1. tetragonal MoIr₂Co [I4/mmm, #139], (100) facet, 5.7-Å-thick slab: r²SCAN+rVV10 work function 5.04 eV